DFT results

According to r²SCAN+rVV10, TaO3H (Cc, monoclinic) has a net magnetization of 0.00 μB/atom.
According to r²SCAN+D4, Cd5O6H2 (P-3m1, trigonal) has a calculated E_g^dir of 0.54 eV.
At the r²SCAN+rVV10 level, GaSBr (Pnma, orthorhombic) shows a maximum zone-center phonon frequency without the nonanalytic correction of 367 cm-1, a ν (strongest Raman line) of 297 cm-1, a Raman efficiency of the most intense line above 50 cm⁻¹ of 574.9 10⁻⁹ per cm and steradian, a total Raman efficiency S_tot for shifts above 50 cm⁻¹ without LO lines of 1909.1 10⁻⁹ per cm and steradian and a Raman peak area ratio A_strongest/A_total for non-LO modes above 50 cm⁻¹ of 30 %.
At the r2SCAN level, IrRhSr (Imma, orthorhombic) shows a net magnetization of 0.00 μB/atom.
According to r²SCAN+rVV10, KGa2Ge2 (I4/mmm) has a volume per atom of 21.8 Å³ per atom.
At the HSE06 level, Y2GeI2 (R-3m, rhombohedral) shows a calculated E_g^dir of 1.04 eV.
At the PBEsol level, CuS (R-3m, rhombohedral) shows a ΔH_f of -0.22 eV per atom. Experimentally, CuS (covellite, P63/mmc) has a formation enthalpy of -53.1 kJ/mol (298.15 K).
According to HSE06, Sr2FeRhO4 (I4/mmm) has a calculated band-gap energy of 0.00 eV.
According to r2SCAN, YTe2 (P4/nmm, tetragonal) has a ΔH_f of -1.34 eV per atom.
According to r2SCAN, AuLi3O2 (Fmmm, orthorhombic) has a net magnetization of 0.00 μB/atom.
According to r²SCAN, of the electrons alone, at long wavelengths, AgK3Br4 (Pm-3m, cubic) has a Δn of 0.000 and a refraction index of 1.758.
According to r²SCAN, from the optical spectrum, Nb2BaKO6 (Fm-3m, cubic) has a Drude plasma frequency of 3.83 eV.